ThTc$_2$SiC (Cmcm)
functional: r2SCAN
formation energy from the elements: -0.59 eV atom⁻¹

Zn(NO3)2 (R-3)
functional: r2SCAN+rVV10
formation energy from the elements: -0.63 eV atom⁻¹
expt.: Zn(NO3)2 (Pa-3): formation enthalpy = -483.7 kJ/mol (298 K)

Li$_5$HfTa$_6$O$_{12}$F$_3$ (P$\bar{6}$c2)
functional: r2SCAN
formation energy from the elements: -2.71 eV atom⁻¹

GdLuO$_3$ (R3c)
functional: r2SCAN
formation energy from the elements: -3.75 eV atom⁻¹